DFT results

r2SCAN run on tetragonal Sc3Pd2Ag in P4/mmm, no. 123 finished: real part of the dielectric constant at a wavelength of 633 nm = -4.7, ε_2 at 633 nm = 5.9